Simulation summary

At the r2SCAN level, a Zn atom (with a share of the trapped electrons; neighbours O at 1.92, 2.06 and 2.15 Å; nearest metal Zn at 2.45 Å; 2.76 Å from the defect) at interstitial H (charge -1; as a hydroxyl; nearest metals Zn at 2.5 Å, Zn at 2.6 Å, Zn at 2.7 Å, Zn at 2.8 Å and Zn at 2.9 Å) in a-GaZnO (Ga:Zn = 1:5) (remark: such values missed their lab check; a learned potential made the glass; metals trap two of the electrons, and in HSE06 such forms are almost never as stable as charge +1; includes a lasting rearrangement of the glass) shows a ⁶⁷Zn quadrupolar coupling constant C_Q of -26.3 MHz and an asymmetry parameter η of the electric field gradient tensor of 0.55.

According to HSE06 on r2SCAN geometries, a Zn atom (bonded to 4 O; 2.37 Å from the defect) at an O vacancy holding two H (charge +2; as one H on metal and a hydroxyl; the missing O was bonded to 2 Ga and 1 Zn; nearest metals Ga at 1.9 Å, Ga at 1.9 Å, Ga at 2.9 Å, Zn at 3.0 Å and Zn at 3.3 Å) in a-GaZnO (Ga:Zn = 1:2) (remark: such values missed their lab check; a learned potential made the glass) has a ⁶⁷Zn quadrupolar coupling constant C_Q of -16.5 MHz.